DFT results

According to DFT (r2SCAN), the (0001) surface of alpha-quartz GeO2 (P3221) (9.6 Å film) has a calculated smallest direct gap of 3.987 eV. Measurements on bulk GeO2 (hexagonal, quartz type, P3121) find a band gap of 6.6 eV. According to HSE06@PBE, a nanosheet of ordered In₀.₅Ga₀.₅Se (Cm, No. 8) (3 layers) has a calculated smallest direct gap of 2.241 eV.